ordered TlAl0.5In0.5Se2 (I-42m)
functional: PBEsol
transverse speed of sound in a polycrystal: 1.494 km/s
elastic Debye temperature: 167.2 K

Co2IrPtNi4Si8 (Pm)
functional: PET-OMat-S (machine-learned potential)
transverse speed of sound in a polycrystal: 3.111 km/s
elastic Debye temperature: 442.5 K

Mg3CdPb2O8 (R-3m)
functional: MACE-MPA-0 (machine-learned potential)
transverse speed of sound in a polycrystal: 2.643 km/s
elastic Debye temperature: 374.2 K

Lu2Fe3NiB4C2 (C222)
functional: PET-OMat-S (machine-learned potential)
transverse speed of sound in a polycrystal: 2.958 km/s
elastic Debye temperature: 447.7 K

Al2Ga4P3As3 (P1)
functional: PET-OMat-S (machine-learned potential)
transverse speed of sound in a polycrystal: 3.256 km/s
elastic Debye temperature: 382.3 K

Li4CuAgAu2O4 (Fmm2)
functional: SevenNet-0 (machine-learned potential)
transverse speed of sound in a polycrystal: 1.826 km/s
elastic Debye temperature: 258.4 K

Se5S4 (P1)
functional: MACE-MPA-0+D3(BJ) (machine-learned potential)
remark: doubtful: it relaxed to a cell whose proportions differ from the given one's by over 8%
transverse speed of sound in a polycrystal: 1.371 km/s
elastic Debye temperature: 151.5 K

Sc8InGaAl2N12 (P-1)
functional: MACE-MPA-0+D3(BJ) (machine-learned potential)
transverse speed of sound in a polycrystal: 5.313 km/s
elastic Debye temperature: 795.9 K